Simulation summary

We ran r2SCAN meta-GGA on a (110) film of Mg4Ag5Zn (about 9 Å thick, with In for the outermost Mg) (remark: doubtful) and found that its average DOS within approximately ±0.2 eV of the Fermi level is 0.329 states/eV per atom. When InKIBr2 in P1 is calculated with DFT (PBEsol), the ΔHf is -1.2 eV per atom. We ran DFT (PBEsol) on Sc7NaC6 in P1 (middle pair) and found that its shortest Na···Na pair distance d_min is 3.107 angstrom. When a TiZrAs2(11-20) slab in P-3m1 (9.2 Å film) is calculated with DFT-LDA, the calculated bandgap energy is 0.0 eV. When W3TaSe7Te in P3m1 is calculated with r²SCAN+rVV10, the a is 3.360 angstrom and the unit-cell parameter c is 26.51 angstrom. We ran r2SCAN meta-GGA on TaSi2 in P3212 and found that its a is 4.778 angstrom and its unit-cell parameter c is 6.559 angstrom. We ran DFT-LDA on a neutral vacancy on the Se sublattice (site 5 of 5) in Pt2Ta2ZrSe10 in P-3m1 (45-atom cell) and found that its average DOS within approximately ±0.4 eV of the Fermi level is 0.362 states/eV per atom. When Sn substituting for Ga (next to 8 Ga and 4 Mn) in Mn2Ga3 in P4/m (1 in 18) is calculated with r2SCAN meta-GGA, the average DOS within approximately ±0.4 eV of the Fermi level is 0.465 states/eV per atom, the spin polarization near the Fermi level is -13.28 % and the largest on-site spin moment is 3.523 μB. When P substituting for S (site 4 of 6) in HfSnS3Se in P3m1 (1 in 18) is calculated with r²SCAN+D3(BJ), the a is 3.698 angstrom, the unit-cell parameter c is 23.93 angstrom, the average distance from the dopant site to its 3 nearest neighbors is 2.569 angstrom and the relative change in mean atomic volume is -0.028 %. When WV3C4 in Fmm2 is calculated with r2SCAN meta-GGA, the average distance between W and its 6 nearest neighbours is 2.140 angstrom. We ran DFT (PBEsol) on a Zr3Hf2N4(10-10) slab in P-3m1 (8.3 Å film) and found that its specific surface energy is 2.7 J m-2. When a Ti substitutional on Hf in MnHf in Fd-3m (1 in 12) is calculated with r2SCAN meta-GGA (remark: doubtful: two programs disagree under PBEsol), the largest on-site spin moment is 3.311 μB. When a neutral vacancy on the Ga sublattice (site 2 of 2) in Ga3In2Sb5 in I-4m2 (30-atom cell) is calculated with r2SCAN meta-GGA, the calculated HOMO-LUMO gap is 0.000 eV. When an Au substitutional on Pd (9-fold site) in Ga6Pd4Ca in P-6m2 (1 in 12) is calculated with HSE06 hybrid DFT, the average DOS within approximately ±0.4 eV of the Fermi level is 0.291 states/eV per atom. We ran HSE06 hybrid DFT on a Ni2ZrSi2(100) slab in P4/nmm (3.8 Å film) (remark: doubtful: it includes the strain energy of another functional's geometry) and found that its specific surface energy is 2.0 J m-2. We ran r2SCAN meta-GGA on Ca6AgGa5 in Cmmm and found that its a is 5.194 angstrom, its unit-cell parameter b is 15.59 angstrom and its unit-cell parameter c is 7.240 angstrom.